Computed values

According to DFT-LDA, PbAs2S4 in Pnma, No. 62 (external pressure of 2 GPa) has a hole eff. mass (directional harmonic avg.) of 0.692 m₀.